Simulation summary

crystal; case; method; remark; result
Mo(acac)2(ad) + O(ad) → Mo(CH3C(O)CC(CH3)O)(acac)(ad) + OH(ad) on the (110) face of molybdenum; acac: acetylacetonate; harmonic transition-state theory on r²SCAN+rVV10//rev-vdW-DF2; "the same calculation in rev-vdW-DF2 missed its lab check on barriers; the barrier may be too low, as DFT didn't follow the whole path"; "log10 of the forward reaction rate per site in s⁻¹ at unit coverages and 200 °C -4.8; log10 of the forward reaction rate per site in s⁻¹ at unit coverages and 300 °C -1.9; log10 of the forward reaction rate per site in s⁻¹ at unit coverages and 400 °C 0.2; log₁₀(k_−1/s⁻¹), reverse step, per site with θ = 1 for each reacting adsorbate, T = 300 °C 3.7"
step in which adsorbed CH2CHC(CCH)CHC and adsorbed O react to give adsorbed CHCHC(CCH)CHC and adsorbed OH on Ru(10-15); -; harmonic transition-state theory on rev-vdW-DF2; this method missed its lab check on barriers; "log10 of the forward reaction rate per site in s⁻¹ at unit coverages and 200 °C -3.7; log10 of the forward reaction rate per site in s⁻¹ at unit coverages and 300 °C -0.7; log10 of the forward reaction rate per site in s⁻¹ at unit coverages and 400 °C 1.4; log₁₀(k_−1/s⁻¹), reverse step, per site with θ = 1 for each reacting adsorbate, T = 300 °C 2.0"
CCHCHCCCO* dissociation into CCHCHCC* and CO* on Ir(211); -; harmonic transition-state theory on RPBE//rev-vdW-DF2; -; "log10 of the rate constant of the forward reaction in s⁻¹ at 200 °C 13.0; log10 of the rate constant of the forward reaction in s⁻¹ at 300 °C 13.1; log10 of the rate constant of the forward reaction in s⁻¹ at 400 °C 13.1; log₁₀(k_−1/s⁻¹), reverse step, per site with θ = 1 for each reacting adsorbate, T = 300 °C -3.1"
reaction Al(hfac)(CH3)* → Al(CH3)* + hfac* on Rh(111); hfac: hexafluoroacetylacetonate; harmonic transition-state theory on rev-vdW-DF2; this method missed its lab check on barriers; "log10 of the rate constant of the forward reaction in s⁻¹ at 200 °C 0.7; log10 of the rate constant of the forward reaction in s⁻¹ at 300 °C 3.0; log10 of the rate constant of the forward reaction in s⁻¹ at 400 °C 4.6; log₁₀(k_−1/s⁻¹), reverse step, per site with θ = 1 for each reacting adsorbate, T = 300 °C 11.7"